Computed values

According to PBEsol+DMFT, TiPdCuIn (F4̄3m) has a highest long-lived on-site d-electron moment in the paramagnetic (PM) phase of 0.190 μB, a max. instantaneous d moment of 1.660 μB and a quasiparticle mass enhancement of 1.190. At the PBEsol+DMFT level, Ba₂CoPtN (P4/mmm) shows a highest long-lived on-site d-electron moment in the paramagnetic (PM) phase of 1.595 μB and a max. instantaneous d moment of 1.951 μB. At the PBEsol+DMFT level, Co₃PtNi₂ (I4₁/amd) (+2.4% (001) biaxial strain, out-of-plane dimension fixed) shows a highest long-lived on-site d-electron moment in the paramagnetic (PM) phase of 1.340 μB, a max. instantaneous d moment of 1.795 μB and a quasiparticle mass enhancement of 3.367. At the PBEsol+DMFT level, SrPbLa₂CoTe₂O₁₂ (R3) (in the BaSrLa₂CoTe₂O₁₂ lattice) shows a highest long-lived on-site d-electron moment in the paramagnetic (PM) phase of 2.863 μB and a max. instantaneous d moment of 2.890 μB. At the PBEsol+DMFT level, HfRu₂Cu (P4/mmm) (external pressure of 12 GPa) shows a highest long-lived on-site d-electron moment in the paramagnetic (PM) phase of 0.206 μB, a max. instantaneous d moment of 1.505 μB and a quasiparticle mass enhancement of 1.209. At the PBEsol+DMFT level, Co₄Cu₃ (I4/mmm) (-2% uniaxial strain parallel to [100]) shows a highest long-lived on-site d-electron moment in the paramagnetic (PM) phase of 0.808 μB, a max. instantaneous d moment of 1.604 μB and a quasiparticle mass enhancement of 2.314. At the PBEsol+DMFT level, Rh (Fm-3m) shows a highest long-lived on-site d-electron moment in the paramagnetic (PM) phase of 0.120 μB, a max. instantaneous d moment of 1.322 μB and a quasiparticle mass enhancement of 1.221. At the PBEsol+DMFT level, Sr4TiRuO8 (Cmmm) shows a highest long-lived on-site d-electron moment in the paramagnetic (PM) phase of 1.655 μB and a max. instantaneous d moment of 2.025 μB.